Simulation summary

The reaction InMe3 → InMe2* + Me* (dissociative adsorption) on bare TiO$_2$(110) (rutile) (1.15 nm² cell) was studied in r2SCAN+rVV10 (remark: sensitive to the slab's thickness), where its d(In–O) at the TS (bond formed) equals 2.39 Å, its d(C–Ti) at the TS (bond formed) equals 2.48 Å, its TS bond length of the In–C bond that is cleaved equals 2.31 Å and its lower limit of the transition-state imaginary frequency equals 86 cm-1.